Calculated properties

When FeMn2KO6 in Cmcm is calculated with r²SCAN+U, the compression modulus is 66 GPa.
When V3Ti2C5 in R-3m is calculated with r2SCAN, the modulus of rigidity is 217 GPa and the modulus of elasticity is 524 GPa.